Relaxed structures from a DFT study of these cases:
- a regular C-C bond with added N near the interface of SiO2 on the polar faces of 4H-SiC (model 4)
- a regular C-C bond near the interface of SiO2 on the polar faces of 4H-SiC (model 4)

They can include metastable forms and reference structures, such as a clean host or a free molecule. Learned potentials proposed many of the starting structures, and made any amorphous part.

A periodic cell (C92H8NO62Si118, charge +3), relaxed in r2SCAN:
281
Lattice="11.0972 0 0 -0.4268 11.089 0 -0.2095 -0.4619 25.8273" pbc="T T T"
C 10.209 9.204 0.543
C 8.875 4.116 0.635
C 1.638 0.385 0.694
C 9.729 1.12 0.702
C 6.706 1.915 0.681
C 0.752 3.324 0.694
C -0.056 6.272 0.745
C 2.184 8.556 0.736
C 7.173 9.951 0.661
C 4.179 10.662 0.728
C 3.758 2.571 0.81
C 5.915 4.703 0.783
C 2.939 5.529 0.761
C 8.036 7.03 0.777
C 5.06 7.729 0.815
Si 6.303 0.16 1.248
Si 8.915 10.462 1.247
Si 0.339 1.608 1.326
Si 8.44 2.374 1.287
Si 2.46 3.814 1.337
Si 10.579 4.564 1.326
Si 1.662 6.788 1.287
Si 9.757 7.522 1.298
Si 0.784 9.751 1.298
Si 3.333 0.842 1.36
Si 7.62 5.306 1.359
Si 4.628 6.007 1.353
Si 6.756 8.237 1.376
Si 5.428 3.051 1.502
Si 3.834 8.98 1.507
C 6.342 0.126 3.185
C 0.352 1.594 3.219
C 8.462 2.347 3.202
C 2.478 3.809 3.239
C 10.59 4.555 3.222
C 7.611 5.293 3.25
C 1.649 6.788 3.202
C 9.752 7.519 3.206
C 0.784 9.719 3.199
C 8.902 10.459 3.172
C 3.345 0.842 3.251
C 5.465 3.057 3.337
C 4.645 6.013 3.252
C 6.765 8.255 3.259
C 3.8 8.983 3.338
Si 9.742 1.099 3.834
Si -0.062 6.283 3.84
Si 10.175 9.228 3.843
Si 7.197 9.98 3.847
Si 1.634 0.354 3.853
Si 6.776 1.829 3.876
Si 3.751 2.568 3.9
Si 0.771 3.319 3.855
Si 8.896 4.055 3.864
Si 5.918 4.79 3.904
Si 2.923 5.534 3.854
Si 8.054 7.016 3.87
Si 5.08 7.734 3.911
Si 2.068 8.489 3.878
Si 4.222 10.721 3.888
C 1.626 0.358 5.737
C 9.731 1.104 5.734
C 0.762 3.324 5.737
C 2.912 5.545 5.739
C -0.075 6.285 5.734
C 10.165 9.241 5.734
C 7.184 9.987 5.746
C 6.763 1.84 5.764
C 3.755 2.577 5.772
C 8.885 4.06 5.752
C 5.909 4.801 5.777
C 8.038 7.021 5.759
C 5.059 7.754 5.782
C 2.056 8.501 5.757
C 4.209 10.723 5.767
Si 8.038 0.61 6.405
Si 5.057 1.349 6.402
Si 2.037 2.089 6.368
Si 10.161 2.823 6.388
Si 7.19 3.562 6.407
Si 4.194 4.308 6.38
Si 1.205 5.045 6.37
Si 9.32 5.782 6.386
Si 6.335 6.521 6.41
Si 3.345 7.264 6.392
Si 0.349 8.007 6.384
Si 8.461 8.748 6.386
Si 5.487 9.484 6.408
Si 2.494 10.226 6.386
Si 10.586 10.964 6.373
C 2.02 2.097 8.238
C 11.003 -0.114 8.264
C 8.023 0.618 8.309
C 5.048 1.349 8.294
C 10.149 2.827 8.291
C 7.184 3.57 8.307
C 4.191 4.304 8.258
C 1.203 5.049 8.256
C 9.31 5.786 8.28
C 6.317 6.526 8.297
C 3.341 7.267 8.278
C 0.344 8.014 8.277
C 8.448 8.755 8.281
C 5.48 9.487 8.308
C 2.49 10.232 8.277
Si 3.724 2.574 8.833
Si 1.617 0.379 8.872
Si 9.723 1.105 8.941
Si 6.748 1.854 8.944
Si 0.754 3.337 8.899
Si 8.891 4.069 8.941
Si 5.891 4.798 8.906
Si 2.914 5.535 8.884
Si -0.075 6.278 8.891
Si 8.023 7.025 8.901
Si 5.039 7.765 8.933
Si 2.061 8.505 8.898
Si 10.154 9.259 8.895
Si 4.195 10.714 8.938
Si 7.182 9.989 8.951
C 1.616 0.384 10.736
C 3.683 2.555 10.674
C 9.711 1.105 10.85
C 0.744 3.344 10.791
C 5.884 4.79 10.81
C 2.927 5.518 10.756
C -0.06 6.278 10.766
C 8.018 7.025 10.769
C 5.041 7.765 10.832
C 2.069 8.5 10.775
C 10.16 9.265 10.77
C 4.2 10.711 10.85
C 6.732 1.875 10.874
C 8.898 4.078 10.851
C 7.183 10.002 10.858
Si 5.331 3.064 11.295
Si 9.752 7.526 11.336
Si 3.312 0.855 11.386
Si 0.338 1.611 11.405
Si 2.461 3.794 11.372
Si 7.604 5.305 11.435
Si 4.617 6.029 11.428
Si 1.66 6.758 11.373
Si 6.761 8.271 11.45
Si 0.785 9.753 11.356
Si 6.332 0.151 11.518
Si 8.464 2.371 11.525
Si 10.606 4.598 11.501
Si 3.747 8.985 11.494
Si 8.896 10.459 11.53
C 9.794 7.538 13.149
C 4.848 2.911 13.154
C 1.742 6.7 13.218
C 0.848 9.791 13.196
C 3.335 0.965 13.302
C 0.372 1.612 13.259
C 2.555 3.675 13.274
C 7.67 5.358 13.314
C 4.667 5.985 13.313
C 6.789 8.276 13.339
C 6.361 0.213 13.436
C 8.572 2.392 13.452
C 10.673 4.638 13.514
C 3.753 8.992 13.461
C 8.929 10.43 13.554
C 3.557 2.49 13.739
Si 8.157 7.088 13.843
Si 1.639 0.387 13.873
Si 2.968 5.449 13.909
Si 9.841 1.104 14.025
N 5.86 3.17 13.968
Si 0.825 3.289 13.977
Si 0.038 6.5 13.958
Si 5.102 7.735 13.967
Si 1.92 8.436 13.95
Si 10.367 9.115 13.963
Si 4.198 10.771 14.012
Si 8.924 4.17 14.076
Si 6.033 4.954 14.062
Si 7.147 9.965 14.102
Si 6.998 1.83 14.224
H 3.649 2.533 14.829
C 0.404 8.033 15.171
O 1.535 0.454 15.516
O 2.899 5.395 15.529
O 8.458 7.059 15.451
O 10.11 1.191 15.648
O 0.901 3.022 15.607
O 5.798 5.101 15.646
O 5.337 7.622 15.591
O 4.253 10.686 15.647
O 8.593 4.44 15.68
O 6.772 9.886 15.716
O 7.281 1.783 15.801
Si 0.51 1.539 16.209
H 0.409 8.084 16.253
Si 8.479 5.85 16.546
Si 5.652 6.396 16.633
Si 5.453 10.207 16.659
Si 2.957 5.509 17.149
Si 6.832 1.799 17.358
O 9.835 5.799 17.397
O 7.106 6.23 17.393
O 5.638 2.869 17.525
O 1.49 6.092 17.523
O 4.31 6.359 17.531
O 6.236 0.343 17.633
O 0.597 1.475 17.788
O 4.915 9.161 17.793
O 3.311 4.115 17.882
Si 0.032 6.239 18.247
O 8.075 1.965 18.367
Si 4.581 3.419 18.626
O -0.271 7.799 18.572
O -0.555 10.408 19.181
Si 0.294 0.896 19.27
Si 4.617 9.622 19.344
O 3.951 -0.283 19.422
O 3.869 2.265 19.455
O 0.088 5.256 19.549
O 5.512 4.295 19.644
Si 0.028 8.974 19.646
O 1.625 9.036 19.816
O 10.205 1.806 19.902
Si 8.588 1.971 19.917
O 5.981 10.075 20.028
O 1.659 0.977 20.122
Si 3.272 0.97 20.168
O 2.287 6.487 20.248
O 4.079 8.382 20.247
O 8.009 3.389 20.493
Si 2.571 8.035 20.662
Si 1.123 5.461 20.759
O 8.052 0.76 20.86
Si 6.498 3.883 20.875
O 8.247 9.239 20.935
O -0.505 8.476 21.097
Si 7.1 10.348 21.116
O 1.854 4.158 21.396
O 5.846 2.589 21.59
O 3.702 1.062 21.74
O 8.586 6.724 21.725
Si 9.163 8.234 21.785
O 6.533 5.133 21.898
O 0.42 6.164 22.04
O 2.174 8.206 22.245
Si 4.605 2.152 22.5
O 6.566 10.061 22.625
Si 7.494 6.099 22.747
Si 2.482 4.361 22.893
O 3.823 3.498 22.951
Si 1.409 7.005 23.038
O 2.634 5.937 23.329
O 6.645 7.363 23.397
O 9.184 8.537 23.401
Si 6.254 8.926 23.724
O 5.213 1.523 23.882
O 8.237 5.181 23.907
O 7.663 2.542 24.049
O 4.648 9.011 23.964
O 2.971 -0.341 24.133
O 0.965 1.415 24.096
O 10.128 3.273 24.083
O 1.51 3.899 24.082
O -0.013 10.035 24.064
O 0.343 7.443 24.189
Si 10.38 8.654 24.488
Si 8.656 3.734 24.557
Si 1.465 -0.005 24.651
Si 0.477 2.844 24.661
Si 6.274 2.267 24.839
Si 3.468 9.628 24.851
O 7.036 9.464 25.06
O 5.746 3.835 25.212
O 2.442 8.335 25.201
H 9.524 0.665 25.429
H 3.619 2.12 25.543
H 2.764 5.081 25.497
H -0.267 5.794 25.477
H 7.788 6.564 25.513
H 4.796 7.275 25.549

A periodic cell (C92H8NO62Si118, charge +3), relaxed in r2SCAN:
281
Lattice="11.0972 0 0 -0.4268 11.089 0 -0.2095 -0.4619 25.8273" pbc="T T T"
C 8.883 4.121 0.639
C 10.216 9.21 0.551
C 1.645 0.391 0.704
C 9.737 1.123 0.711
C 6.712 1.918 0.685
C 0.759 3.327 0.706
C 7.176 9.961 0.665
C 4.181 10.666 0.735
C 3.766 2.574 0.823
C 5.92 4.711 0.798
C 2.945 5.533 0.773
C -0.046 6.276 0.755
C 8.044 7.032 0.783
C 5.067 7.735 0.819
C 2.185 8.561 0.752
Si 6.312 0.157 1.249
Si 8.919 10.461 1.247
Si 0.348 1.609 1.336
Si 8.449 2.375 1.29
Si 2.471 3.817 1.348
Si 10.59 4.568 1.335
Si 1.674 6.79 1.297
Si 9.767 7.522 1.303
Si 0.799 9.751 1.307
Si 3.343 0.843 1.369
Si 7.626 5.308 1.365
Si 4.639 6.009 1.358
Si 6.765 8.241 1.372
Si 5.439 3.055 1.51
Si 3.84 8.978 1.51
C 6.347 0.129 3.191
C 0.361 1.597 3.231
C 8.468 2.349 3.208
C 10.6 4.557 3.233
C 1.659 6.791 3.215
C 9.761 7.522 3.214
C 0.793 9.725 3.213
C 8.908 10.461 3.176
C 3.352 0.847 3.263
C 5.473 3.06 3.346
C 2.487 3.813 3.252
C 7.62 5.295 3.258
C 4.653 6.018 3.261
C 6.772 8.257 3.26
C 3.807 8.987 3.345
Si 9.748 1.102 3.831
Si -0.055 6.288 3.841
Si 10.181 9.235 3.841
Si 7.2 9.984 3.84
Si 1.641 0.361 3.86
Si 6.779 1.833 3.876
Si 3.757 2.573 3.905
Si 0.781 3.322 3.863
Si 8.902 4.06 3.864
Si 5.923 4.796 3.905
Si 2.93 5.54 3.859
Si 8.06 7.022 3.865
Si 5.084 7.741 3.909
Si 2.074 8.496 3.88
Si 4.228 10.726 3.889
C 9.745 1.103 5.737
C -0.062 6.284 5.742
C 10.177 9.242 5.74
C 7.192 9.985 5.746
C 1.641 0.365 5.756
C 6.773 1.839 5.772
C 3.77 2.579 5.786
C 0.781 3.321 5.756
C 8.899 4.058 5.758
C 5.919 4.801 5.786
C 2.925 5.543 5.754
C 8.049 7.021 5.76
C 5.067 7.755 5.789
C 2.067 8.501 5.768
C 4.217 10.725 5.778
Si 8.049 0.609 6.39
Si 5.065 1.353 6.405
Si 2.061 2.094 6.388
Si 10.174 2.823 6.382
Si 7.2 3.565 6.397
Si 4.205 4.308 6.386
Si 1.214 5.048 6.37
Si 9.329 5.785 6.376
Si 6.344 6.526 6.401
Si 3.352 7.264 6.389
Si 0.357 8.008 6.379
Si 8.47 8.751 6.373
Si 5.493 9.488 6.4
Si 2.502 10.227 6.386
Si 10.599 10.966 6.369
C 11.025 -0.116 8.27
C 8.042 0.609 8.296
C 5.065 1.349 8.315
C 2.066 2.103 8.29
C 10.17 2.822 8.296
C 7.2 3.567 8.305
C 4.209 4.304 8.282
C 1.214 5.046 8.268
C 9.322 5.786 8.279
C 6.329 6.529 8.296
C 3.348 7.261 8.291
C 0.354 8.011 8.283
C 8.462 8.754 8.277
C 5.485 9.488 8.316
C 2.5 10.228 8.289
Si 1.637 0.376 8.874
Si 9.74 1.094 8.918
Si 6.776 1.844 8.922
Si 3.782 2.584 8.893
Si 0.775 3.332 8.896
Si 8.908 4.066 8.918
Si 5.914 4.8 8.894
Si 2.923 5.526 8.88
Si -0.065 6.275 8.883
Si 8.036 7.024 8.882
Si 5.048 7.762 8.919
Si 2.069 8.497 8.893
Si 10.166 9.253 8.883
Si 7.195 9.982 8.928
Si 4.2 10.713 8.932
C 1.629 0.384 10.758
C 9.728 1.088 10.833
C 6.784 1.847 10.836
C 3.787 2.579 10.81
C 0.761 3.333 10.809
C 8.912 4.074 10.839
C 5.915 4.801 10.798
C 2.926 5.506 10.778
C -0.059 6.274 10.771
C 8.029 7.031 10.762
C 5.04 7.762 10.834
C 2.068 8.491 10.785
C 10.165 9.259 10.771
C 7.186 9.989 10.844
C 4.192 10.712 10.873
Si 9.753 7.521 11.33
Si 3.316 0.866 11.389
Si 0.334 1.597 11.399
Si 5.503 3.077 11.406
Si 2.475 3.782 11.373
Si 7.622 5.314 11.397
Si 4.62 6.023 11.4
Si 1.653 6.75 11.374
Si 6.762 8.262 11.43
Si 0.785 9.741 11.354
Si 6.341 0.133 11.482
Si 8.492 2.352 11.471
Si 10.609 4.592 11.486
Si 3.741 8.975 11.489
Si 8.893 10.446 11.508
C 1.709 6.677 13.23
C 9.761 7.516 13.153
C 0.809 9.759 13.2
C 0.305 1.588 13.262
C 2.465 3.62 13.326
C 7.631 5.342 13.3
C 4.613 5.993 13.302
C 6.764 8.259 13.334
C 6.326 0.169 13.396
C 3.23 0.974 13.362
C 8.535 2.378 13.4
C 5.618 3.108 13.381
C 10.623 4.626 13.513
C 3.722 8.986 13.479
C 3.346 2.441 13.635
C 8.89 10.408 13.554
Si 8.124 7.072 13.84
Si 1.532 0.346 13.884
Si 5.96 4.893 13.879
Si 2.926 5.434 13.915
Si 5.078 7.722 13.931
Si 9.771 1.083 14.011
Si 6.917 1.827 14.047
Si 0.721 3.262 13.985
Si 8.879 4.142 14.04
Si 0.001 6.483 13.962
Si 1.888 8.418 13.961
Si 10.327 9.093 13.966
Si 4.166 10.773 14.006
N 4.499 2.779 14.12
Si 7.11 9.95 14.086
C 0.365 8.014 15.181
O 1.413 0.406 15.523
O 2.863 5.376 15.54
O 8.414 7.018 15.46
O 5.381 7.474 15.542
O 10.002 1.201 15.643
O 0.815 3.001 15.614
O 5.663 4.889 15.604
O 4.193 10.71 15.637
O 7.033 1.931 15.662
O 8.547 4.386 15.655
O 6.704 9.903 15.706
Si 0.412 1.519 16.206
H 5.69 4.042 16.178
H 0.368 8.064 16.263
Si 8.469 5.786 16.517
Si 5.602 6.328 16.633
Si 5.397 10.265 16.647
Si 2.872 5.488 17.159
Si 6.769 1.876 17.259
O 7.042 6.055 17.333
O 5.604 3.043 17.416
O 9.789 5.741 17.407
O 1.422 6.089 17.52
O 4.272 6.301 17.52
O 6.144 0.446 17.586
O 0.531 1.464 17.777
O 4.881 9.19 17.753
O 3.227 4.107 17.919
O 8.021 2.033 18.255
Si -0.029 6.208 18.276
Si 4.526 3.436 18.631
O -0.36 7.76 18.595
O -0.556 10.384 19.173
Si 0.263 0.877 19.26
O 3.931 2.156 19.335
Si 4.604 9.563 19.339
O 3.946 -0.346 19.5
O 5.455 4.292 19.646
O 0.054 5.21 19.558
Si 0.008 8.944 19.648
O 1.612 8.965 19.742
Si 8.525 1.972 19.831
O 10.139 1.77 19.854
O 6.007 9.948 19.972
O 1.652 0.99 20.077
Si 3.267 0.951 20.163
O 2.258 6.428 20.213
O 4.061 8.287 20.175
O 7.965 3.393 20.411
Si 2.55 7.978 20.619
O 7.937 0.761 20.733
Si 1.095 5.422 20.77
Si 6.478 3.893 20.871
O 8.302 9.3 20.944
O -0.487 8.48 21.116
Si 7.082 10.331 21.083
O 1.835 4.127 21.408
O 5.834 2.601 21.58
O 3.674 1.124 21.724
O 8.577 6.759 21.715
Si 9.173 8.261 21.808
O 6.544 5.156 21.863
O 0.405 6.154 22.034
O 2.164 8.185 22.192
Si 4.602 2.176 22.515
O 6.54 10.059 22.587
Si 7.495 6.117 22.746
O 3.834 3.532 22.948
Si 2.472 4.362 22.906
Si 1.398 7.008 23.028
O 2.623 5.943 23.307
O 6.635 7.378 23.38
O 9.185 8.552 23.417
Si 6.242 8.942 23.726
O 5.219 1.537 23.878
O 8.236 5.183 23.886
O 4.636 9.027 23.949
O 7.664 2.553 24.045
O 2.972 -0.333 24.134
O 0.967 1.422 24.102
O 10.134 3.285 24.086
O 1.514 3.9 24.095
O -0.007 10.044 24.067
O 0.338 7.454 24.172
Si 10.384 8.668 24.509
Si 8.659 3.742 24.566
Si 1.469 0.003 24.667
Si 0.476 2.846 24.681
Si 6.281 2.276 24.853
Si 3.465 9.634 24.865
O 7.031 9.478 25.047
O 5.748 3.838 25.216
O 2.444 8.34 25.201
H 9.535 0.672 25.438
H 2.771 5.082 25.51
H -0.258 5.797 25.487
H 7.797 6.567 25.518
H 3.623 2.124 25.556
H 4.796 7.278 25.554

A periodic cell (C92H8NO62Si118, charge +1), relaxed in r2SCAN:
281
Lattice="11.0972 0 0 -0.4268 11.089 0 -0.2095 -0.4619 25.8273" pbc="T T T"
C 8.884 4.12 0.644
C 10.214 9.211 0.555
C 1.644 0.391 0.709
C 9.736 1.121 0.717
C 6.711 1.916 0.687
C 0.76 3.327 0.71
C 7.174 9.963 0.681
C 4.178 10.665 0.74
C 3.767 2.573 0.828
C 5.919 4.714 0.809
C 2.944 5.532 0.779
C -0.045 6.277 0.76
C 8.044 7.03 0.788
C 5.068 7.735 0.824
C 2.18 8.56 0.763
Si 6.313 0.151 1.253
Si 0.349 1.606 1.342
Si 8.45 2.37 1.296
Si 10.593 4.567 1.34
Si 1.678 6.787 1.303
Si 9.768 7.518 1.307
Si 0.803 9.746 1.31
Si 8.918 10.457 1.253
Si 3.347 0.841 1.374
Si 2.477 3.816 1.355
Si 7.625 5.303 1.37
Si 4.642 6.005 1.361
Si 6.768 8.237 1.378
Si 5.443 3.055 1.514
Si 3.84 8.97 1.511
C 6.346 0.128 3.195
C 0.361 1.597 3.234
C 8.467 2.349 3.211
C 10.601 4.556 3.237
C 1.66 6.789 3.221
C 9.762 7.522 3.217
C 0.793 9.725 3.216
C 8.909 10.46 3.18
C 3.352 0.846 3.266
C 5.473 3.06 3.349
C 2.488 3.812 3.257
C 7.621 5.293 3.262
C 4.652 6.017 3.265
C 6.772 8.256 3.264
C 3.806 8.986 3.347
Si 9.746 1.103 3.834
Si -0.056 6.29 3.845
Si 10.181 9.238 3.844
Si 7.198 9.985 3.842
Si 1.639 0.362 3.864
Si 6.776 1.833 3.881
Si 3.756 2.573 3.909
Si 0.781 3.323 3.868
Si 8.9 4.061 3.869
Si 5.921 4.798 3.909
Si 2.929 5.541 3.864
Si 8.058 7.024 3.868
Si 5.082 7.743 3.911
Si 2.073 8.497 3.881
Si 4.226 10.727 3.892
C 9.745 1.103 5.738
C -0.062 6.282 5.743
C 10.178 9.241 5.74
C 7.193 9.985 5.745
C 1.641 0.365 5.758
C 6.773 1.838 5.775
C 3.771 2.577 5.788
C 0.783 3.319 5.759
C 8.901 4.057 5.761
C 5.919 4.8 5.788
C 2.926 5.54 5.758
C 8.05 7.02 5.76
C 5.068 7.755 5.789
C 2.067 8.5 5.767
C 4.217 10.725 5.779
Si 8.048 0.61 6.395
Si 5.064 1.352 6.413
Si 2.063 2.094 6.398
Si 10.175 2.823 6.389
Si 7.2 3.564 6.404
Si 4.205 4.305 6.395
Si 1.215 5.046 6.376
Si 9.329 5.784 6.38
Si 6.343 6.526 6.404
Si 3.352 7.264 6.392
Si 0.358 8.008 6.381
Si 8.469 8.751 6.374
Si 5.492 9.488 6.403
Si 2.502 10.227 6.39
Si 10.599 10.966 6.373
C 11.025 -0.117 8.269
C 8.043 0.611 8.296
C 5.066 1.347 8.316
C 2.07 2.101 8.296
C 10.173 2.821 8.298
C 7.201 3.567 8.307
C 4.211 4.298 8.287
C 1.215 5.043 8.269
C 9.322 5.785 8.279
C 6.329 6.529 8.293
C 3.349 7.259 8.287
C 0.354 8.008 8.282
C 8.461 8.753 8.271
C 5.485 9.489 8.312
C 2.5 10.226 8.288
Si 1.638 0.373 8.884
Si 9.741 1.094 8.925
Si 6.774 1.845 8.936
Si 3.787 2.578 8.919
Si 0.78 3.329 8.911
Si 8.91 4.064 8.926
Si 5.914 4.801 8.905
Si 2.926 5.524 8.889
Si -0.064 6.271 8.887
Si 8.035 7.024 8.883
Si 5.049 7.764 8.92
Si 2.071 8.495 8.896
Si 10.165 9.252 8.883
Si 7.195 9.983 8.93
Si 4.2 10.713 8.941
C 1.629 0.377 10.755
C 9.73 1.088 10.832
C 6.779 1.852 10.837
C 3.797 2.567 10.828
C 0.772 3.329 10.813
C 8.914 4.073 10.841
C 5.916 4.807 10.796
C 2.93 5.503 10.772
C -0.058 6.269 10.769
C 8.029 7.032 10.757
C 5.041 7.768 10.826
C 2.068 8.487 10.782
C 10.16 9.255 10.765
C 7.187 9.991 10.837
C 4.19 10.71 10.865
Si 9.753 7.517 11.328
Si 0.779 9.735 11.35
Si 3.309 0.853 11.431
Si 0.338 1.592 11.407
Si 5.509 3.091 11.448
Si 2.493 3.773 11.41
Si 7.623 5.316 11.401
Si 4.62 6.031 11.4
Si 1.659 6.742 11.372
Si 6.761 8.267 11.428
Si 6.335 0.136 11.482
Si 8.489 2.349 11.484
Si 10.617 4.582 11.492
Si 3.742 8.98 11.493
Si 8.893 10.447 11.509
C 9.755 7.504 13.148
C 1.71 6.662 13.224
C 0.782 9.726 13.188
C 0.304 1.581 13.266
C 2.556 3.603 13.322
C 7.633 5.354 13.299
C 4.606 6.043 13.297
C 6.764 8.268 13.329
C 6.32 0.17 13.38
C 3.155 0.9 13.378
C 8.526 2.369 13.402
C 5.651 3.19 13.392
C 10.642 4.607 13.515
C 3.716 9 13.475
C 8.891 10.412 13.55
C 3.432 2.36 13.702
Si 5.934 4.911 13.839
Si 8.118 7.071 13.827
Si 1.505 0.307 13.88
Si 2.942 5.41 13.898
Si 0.002 6.468 13.949
Si 5.066 7.748 13.922
Si 1.887 8.409 13.945
Si 9.758 1.104 14.003
Si 6.837 1.88 14.008
Si 0.793 3.249 13.969
Si 8.876 4.128 14.026
Si 10.315 9.078 13.955
Si 4.141 10.814 13.995
N 4.65 2.423 14.114
Si 7.101 9.971 14.066
C 0.36 8.001 15.172
O 1.358 0.35 15.527
O 2.866 5.391 15.534
O 8.408 7.031 15.454
O 5.371 7.502 15.543
O 9.985 1.228 15.643
O 7.038 1.949 15.641
O 0.858 2.979 15.607
O 5.643 4.921 15.589
O 4.184 10.683 15.633
O 8.555 4.394 15.651
O 6.714 9.912 15.699
H 5.688 4.068 16.126
Si 0.405 1.509 16.184
H 0.367 8.052 16.253
Si 8.463 5.793 16.498
Si 5.597 6.342 16.614
Si 5.399 10.268 16.622
Si 2.878 5.497 17.143
Si 6.765 1.877 17.222
O 7.036 6.063 17.323
O 5.606 3.042 17.428
O 9.776 5.757 17.412
O 1.425 6.094 17.525
O 4.273 6.312 17.52
O 6.142 0.448 17.571
O 0.529 1.467 17.765
O 4.894 9.2 17.754
O 3.227 4.121 17.921
O 8.011 2.025 18.244
Si -0.031 6.216 18.261
Si 4.528 3.444 18.621
O -0.357 7.768 18.598
Si 0.26 0.887 19.242
O -0.562 10.392 19.174
O 3.92 2.179 19.346
Si 4.604 9.582 19.325
O 3.94 -0.33 19.491
O 0.053 5.228 19.556
Si 0.005 8.953 19.645
O 5.448 4.301 19.651
O 1.609 8.98 19.749
O 10.134 1.777 19.842
Si 8.517 1.971 19.81
O 5.994 9.972 19.986
O 1.645 0.998 20.073
Si 3.261 0.964 20.158
O 2.264 6.442 20.216
O 4.06 8.309 20.172
O 7.959 3.391 20.402
Si 2.552 7.993 20.619
O 7.948 0.764 20.737
Si 1.096 5.439 20.764
Si 6.475 3.896 20.864
O 8.288 9.292 20.942
O -0.492 8.494 21.116
Si 7.08 10.338 21.089
O 1.828 4.14 21.404
O 5.83 2.608 21.582
O 3.67 1.129 21.722
O 8.585 6.76 21.722
Si 9.172 8.266 21.812
O 6.552 5.159 21.859
O 0.408 6.171 22.03
O 2.167 8.196 22.194
Si 4.599 2.18 22.516
O 6.547 10.066 22.595
Si 7.499 6.117 22.75
O 3.823 3.535 22.942
Si 2.463 4.368 22.905
Si 1.399 7.021 23.032
O 2.621 5.948 23.304
O 6.636 7.381 23.371
O 9.186 8.563 23.417
Si 6.243 8.947 23.735
O 5.218 1.543 23.876
O 8.239 5.179 23.885
O 4.636 9.035 23.945
O 7.661 2.553 24.046
O 2.972 -0.336 24.137
O 0.978 1.426 24.106
O 10.13 3.275 24.089
O 1.499 3.907 24.087
O -0.01 10.052 24.07
O 0.333 7.463 24.168
Si 10.381 8.678 24.52
Si 8.658 3.737 24.578
Si 1.472 0.005 24.679
Si 0.475 2.845 24.692
Si 6.279 2.278 24.862
Si 3.465 9.631 24.874
O 7.036 9.469 25.051
O 5.743 3.836 25.217
O 2.449 8.335 25.198
H 9.534 0.671 25.444
H 2.771 5.079 25.516
H -0.258 5.797 25.493
H 7.795 6.569 25.525
H 3.622 2.124 25.562
H 4.797 7.278 25.558
